First-principles data

* alpha-Al2O3 in R-3c, Ga on Al's site next to La on Al's site, charge +1, spin 1/2, about C1 symmetry, nucleus: Al with 6 O at 1.79 to 2.04 Å, 2.0 Å from the atom with the most spin: HSE (remark: the isotropic part lacks core polarization) ²⁷Al Fermi contact coupling A_iso -12.5 MHz, ²⁷Al dipolar hyperfine coupling b (A∥ = a_iso + 2b) 0.63 MHz
* wurtzite aluminum nitride in P6₃mc, Va_Al–Hf_Al center, charge +1, spin 3/2, about Cs symmetry, nucleus: Al with 4 N at 1.87 to 1.88 Å, 1.87 Å from the atom with the most spin, mean of 2 alike: PBEsol on HSE06 geometries (remark: the ground state is unsure; the isotropic part lacks core polarization) ²⁷Al Fermi contact coupling A_iso -8.16 MHz, ²⁷Al dipolar hyperfine coupling b (A∥ = a_iso + 2b) 0.35 MHz